Simulation summary

Within r²SCAN+rVV10, a shorted capacitor of polar (Pca21) Hf0.5Zr0.5O2 (111) between Ru(0001) electrodes (6 cation planes thick, ordered alloy, hcp Ru strained to fit the film, abrupt single-domain model, polarization counted from cubic fluorite, with 1/2 O added and 1/2 H added for each outermost cation at its top interface, polarized toward the top interface, planes counted from the interface that the polarization points away from) (remark: not checked against measurements; the film became distorted at an interface) is found to have an out-of-plane polar shift between the cation and anion sublattices at cation layer 1 of 0.19 Å, an out-of-plane polar shift between the cation and anion sublattices at cation layer 2 of 0.22 Å, an out-of-plane polar shift between the cation and anion sublattices at cation layer 3 of 0.21 Å, an out-of-plane polar shift between the cation and anion sublattices at cation layer 4 of 0.21 Å, an out-of-plane polar shift between the cation and anion sublattices at cation layer 5 of 0.23 Å and an out-of-plane polar shift between the cation and anion sublattices at cation layer 6 of 0.24 Å.